First-principles data

Compound, Symmetry, System, Method, Remark, Result
Cs3 K3 S1 Se3 Te2, R3, -, SCAN, -, reciprocal of the direction-averaged inverse hole effective mass 2.569 m₀
Au2PdSn, I-4m2, "Cd substituting for Pd, 1 in 8", DFT-PBEsol, doubtful, N(E) within ~0.4 eV of EF 0.404 states/eV per atom
Cd1 Zr1, P4/nmm, -, DFT-HSE06, doubtful: it includes the strain energy of another functional's geometry, heat of formation -0.13 eV/atom
Al4 Ga1 Se7, Pmn2_1, -, DFT-HSE06, "doubtful: the average over energy may be far from the value at the Fermi level itself, and can even change the other way", N(E) within ~0.4 eV of EF 0.225 states/eV per atom